Simulation summary

Task: estimate the r2SCAN result for double perovskite Ba2LuRuO6 (starting from the R-3 structure) (remark: not the ground state).
Answer: formation energy -2.80 eV/atom

Task: estimate the PET-MAD-S 1.6 (machine-learned potential) result for PtPd2Mg (space group P4/mmm, #123).
Answer: formation energy -0.55 eV/atom

Task: estimate the PET-OMAD-S (machine-learned potential) result for Hf4CdC3 (space group P63/mmc).
Answer: formation energy -0.82 eV/atom

Task: estimate the r2SCAN result for Cu2CdO4 (space group I4_1/a, #88).
Answer: formation energy -0.88 eV/atom

Q: What does optB86b-vdW give for WTiCrC3 (space group P-6m2, #187) (P-6m2-ordered, unlike-pair fraction 14%) (remark: doubtful: it includes the strain energy of another functional's geometry)?
A: The formation energy is -0.15 eV/atom.

Task: estimate the PBEsol result for SrLa2Cu3Ag3 (space group P-62m, #189).
Answer: formation energy -0.16 eV/atom

Q: What does PET-OMat-S (machine-learned potential) give for NaIn2TiCl6 (space group R-3)?
A: The formation energy is -1.50 eV/atom.

Task: estimate the PBEsol result for Nb2Ru5Al (space group Pmmm, #47).
Answer: formation energy -0.25 eV/atom

Task: estimate the SevenNet-l3i5 (machine-learned potential) result for Ti2FeCo2 (space group Immm, #71).
Answer: formation energy -0.26 eV/atom

Q: What does HSE06 give for ordered RhI2.5Br0.5 (space group Cm, #8) (remark: doubtful: it includes the strain energy of another functional's geometry)?
A: The formation energy is -0.59 eV/atom.

Q: What does PET-OMAD-S (machine-learned potential) give for Sc2CuAl3 (space group P3m1)?
A: The formation energy is -0.43 eV/atom.

Q: What does HSE06 give for RbNaRhF6 (space group P312)?
A: The formation energy is -2.32 eV/atom.